First-principles data

| formula | case | method | remark | infrared intensity per cell for polarization perpendicular to the surface [km/mol] |
|---|---|---|---|---|
| (101) surface of α-cristobalite SiO$_2$ with 4.9 Q³ silanols/nm² | band of the Hf-O stretch of O bonded to Hf and Zr (mixed with the Zr-O stretch of O bonded to Hf and Zr; one mode per cell) at the reacting site after the step Zr-O-H* + HfCl4 → Zr-O-HfCl3* + HCl (earlier: ZrCl4 binds at O-H and loses Cl as HCl, then H2O replaces the grafted group's Cl with OH, releasing HCl (three times)), 1.6 nm² cell | r2SCAN+rVV10 | not checked against measurements; the product may have lower forms; less sure, as it couples to atoms that were held | 14 |